First-principles data

HSE06 on r²SCAN geometries predicts that an O atom (bonded to 1 In, 1 Ga and 1 Zn; to 2 In, 1 Ga and 1 Zn without the defect; 2.75 Å from the defect) at an O vacancy (charge +2; the missing O was bonded to 2 In and 1 Ga; nearest metals In at 2.1 Å, In at 2.5 Å, Ga at 2.6 Å, Ga at 3.2 Å and Zn at 3.6 Å) in amorphous InGaZnO4 of low density (5.53 g/cm³) (remark: such values missed their lab check; a learned potential made the glass; includes a lasting rearrangement of the glass) has a quadrupole coupling C_Q of ¹⁷O of 4.97 MHz.